Computed values

When hexagonal Na2Nb3Tc3Te6 [P-6] is calculated with r²SCAN, the computed least direct gap is 0.64 eV and the computed band gap with spin-orbit coupling is 0.51 eV.

We ran r²SCAN on cubic copper trifluoride [Fd-3m] and found that its computed least direct gap is 1.19 eV.

When monoclinic Mg2NbN3 [C2/c] is calculated with HSE06, the computed least direct gap is 3.02 eV.

We ran r²SCAN+U on rhombohedral CaVO2 [R-3m] and found that its computed least direct gap is 2.56 eV.

When rhombohedral BeGaAlO4 [R3m] is calculated with HSE06, the computed least direct gap is 5.81 eV.

We ran HSE06 on CuAuI4 [P42/m] and found that its computed least direct gap is 1.29 eV, its density is 5.26 g/cm³ and its energy above competing phases is 0 meV/atom.

We ran r²SCAN on Sr2MnMoO6 [I4/m] and found that its computed least direct gap is 0.52 eV.

When Bi2Po2Te [R-3m] is calculated with HSE06, the computed least direct gap is 0.41 eV.

When tetragonal Li3CuO2 [P4_2/mnm] is calculated with HSE06, the computed least direct gap is 4.50 eV.

When orthorhombic FeZrOF5 [Pmc2_1] is calculated with PBE, the computed least direct gap is 1.32 eV.

We ran r²SCAN on tetragonal Ba2SrFe2O6 [I4/mmm] and found that its computed least direct gap is 2.08 eV.

We ran HSE06 on cubic Li2CuSb [F-43m] and found that its computed least direct gap is 1.79 eV, its density is 5.24 g/cm³ and its energy above competing phases is -11 meV/atom.